Within PBEsol on HSE06 geometries, Hf on Al's site next to a vacancy of Al in alpha-Al2O3 [R-3c] (charge -3, spin 1/2, about C1 symmetry, nucleus: O with 3 Al at 1.81 to 1.93 Å and 1 Hf at 2.15 Å, 2.15 Å from the atom with the most spin) is found to have an isotropic part of the ¹⁷O hyperfine tensor of 4.51 MHz, a ¹⁷O dipolar hyperfine coupling T (A∥ = a_iso + 2T) of -3.76 MHz, a CQ(¹⁷O) of 1.88 MHz and a Voronoi spin population of the atom of 0.055 electrons.
Within PBEsol on HSE06 geometries, N on O's site next to Sn on Hf's site in monoclinic HfO2 [P21/c] (charge 0, spin 1/2, on the O site with 3 Hf at a mean 2.08 Å, about C1 symmetry, nucleus: O with 3 Hf at 2.04 to 2.15 Å, 2.75 Å from the atom with the most spin) (remark: this charge is never the stable one) is found to have an isotropic part of the ¹⁷O hyperfine tensor of -11.7 MHz, a ¹⁷O dipolar hyperfine coupling T (A∥ = a_iso + 2T) of -8.27 MHz, a CQ(¹⁷O) of 0.86 MHz and a Voronoi spin population of the atom of 0.052 electrons.
Within DD-PBE0 on HSE06 geometries, a Ca substitutional on Zr complexed with a Ta substitutional on Zr in monoclinic ZrO₂ [P2₁/c, No. 14] (charge -2, spin 1/2, about C1 symmetry, nucleus: O with 1 Ta at 2.03 Å and 2 Zr at 2.08 to 2.14 Å, 2.03 Å from the atom with the most spin) is found to have an isotropic part of the ¹⁷O hyperfine tensor of 3.64 MHz, a ¹⁷O dipolar hyperfine coupling T (A∥ = a_iso + 2T) of -2.76 MHz, a CQ(¹⁷O) of -1.66 MHz and a Voronoi spin population of the atom of 0.034 electrons.
Fe on Ga's site next to Ge on Ga's site in beta-Ga2O3 [C2/m] (charge +1, spin 5/2, on the Ga site with 4 O at a mean 1.84 Å and the Ga site with 6 O at a mean 2.00 Å, about C1 symmetry, nucleus: O with 3 Ga at 1.85 to 2.09 Å and 1 Fe at 2.10 Å, 2.1 Å from the atom with the most spin) was studied in r²SCAN on HSE06 geometries (remark: in a test radical the isotropic part was over 25% off the all-electron value), where its isotropic part of the ¹⁷O hyperfine tensor equals -11.1 MHz and its ¹⁷O dipolar hyperfine coupling T (A∥ = a_iso + 2T) equals -2.76 MHz.
A F substitutional on O complexed with a Ga substitutional on Hf in ordered Hf₀.₅Zr₀.₅O₂ [Pc, No. 7] (polar orthorhombic phase, Hf and Zr in alternate (001) planes, charge +1, spin 1/2, on the O site with 2 Hf and 1 Zr at a mean 2.11 Å, about C1 symmetry, nucleus: O with 2 Hf at 2.01 to 2.21 Å and 1 Zr at 2.16 Å, 2.68 Å from the atom with the most spin) was studied in DD-PBE0 on HSE06 geometries (remark: a lower, rearranged state exists), where its isotropic part of the ¹⁷O hyperfine tensor equals -7.38 MHz, its ¹⁷O dipolar hyperfine coupling T (A∥ = a_iso + 2T) equals -9.17 MHz, its CQ(¹⁷O) equals 1.78 MHz and its Voronoi spin population of the atom equals 0.051 electrons.